Calculated properties

Calculations on Ge3Sc5 in P6_3/mcm, No. 193 with MS0 (remark: doubtful: the average over energy may be far from the value at the Fermi level itself, and can even change the other way) yield a density of states within about 0.4 eV of the Fermi level of 0.554 states/eV per atom.
With PBEsol, we obtain for Cd2MgTe3 in C2, No. 5 (applied [100]–[010] shear of +1.5%) an energy relative to the unstrained cell of 0.312 meV/atom and a shear stress of 0.222 GPa.
Calculations on GaMnRu2 in R-3m, No. 166 with PBEsol yield a density of states within about 0.4 eV of the Fermi level of 0.462 states/eV per atom and a largest spin moment on one atom of 2.524 μB.
With PBEsol, we obtain for GaNTi3 in Cmcm, No. 63 (remark: without LO-TO splitting) a highest zone-center phonon frequency of 620 cm-1.
With r2SCAN, we obtain for Ag2Ta6TiV3 in I4mm, No. 107 (fixed Zr6TiV3Ag2 cell) (remark: doubtful) a density of states within about 0.4 eV of the Fermi level of 1.232 states/eV per atom.
With PBEsol+DMFT, we obtain for IrNiSi in P4/nmm, No. 129 (at 1.5 gigapascals) a largest lasting moment of a d shell in the paramagnet of 0.089 μB, a largest instantaneous moment of a d shell of 0.984 μB and a mass enhancement of the quasiparticles of 1.147.
Calculations on Ru3GaGe2 in P6/mmm with PBEsol yield a formation energy of -0.06 eV/atom.
Calculations on MoTi4 in I4/m, No. 87 (under uniaxial strain of +0.5% in the [100] direction) with r2SCAN yield a computed band gap of 0.00 eV.